{"formula": "tetragonal Pt4MgP", "sg": "P4/mmm", "xc": "r2SCAN", "energy of formation [eV/atom]": -0.5}
{"formula": "orthorhombic FeCsSiO4", "sg": "Pna2_1", "xc": "r2SCAN+U", "energy of formation [eV/atom]": -2.4}
{"formula": "rock-salt CdS", "sg": "Fm-3m", "observed": "CdS (P63mc): formation enthalpy = -144 kJ/mol (298 K)", "xc": "r2SCAN+rVV10", "energy of formation [eV/atom]": -0.7}
{"formula": "hexagonal Hf2Sc3B4N3", "sg": "P6_3mc", "xc": "PBEsol", "energy of formation [eV/atom]": -1.5}
{"formula": "monoclinic Sn3PbCa8O16", "sg": "P2/m", "xc": "r2SCAN", "energy of formation [eV/atom]": -2.6}
{"formula": "tetragonal Ga3Ag5Te8", "sg": "P-4", "xc": "r2SCAN", "energy of formation [eV/atom]": -0.2}
{"formula": "orthorhombic Al9Mn3Y2", "sg": "Cmcm", "xc": "r2SCAN", "energy of formation [eV/atom]": -0.4}
{"formula": "monoclinic ordered Mg0.2Cd0.2Zn0.6O", "sg": "P2_1/c", "xc": "HSE06", "energy of formation [eV/atom]": -1.6}
{"formula": "cubic Zn15GeTe16", "sg": "I-43m", "xc": "r2SCAN+rVV10", "energy of formation [eV/atom]": -0.5}
{"formula": "YFe11Ge", "sg": "P4/nmm", "xc": "r2SCAN", "energy of formation [eV/atom]": -0.1}
{"formula": "orthorhombic Zr5ThGeN2Te", "sg": "Pmmn", "xc": "r2SCAN", "energy of formation [eV/atom]": -1.1}
{"formula": "trigonal Mo2S7", "sg": "P3m1", "xc": "r2SCAN+rVV10", "energy of formation [eV/atom]": -0.6}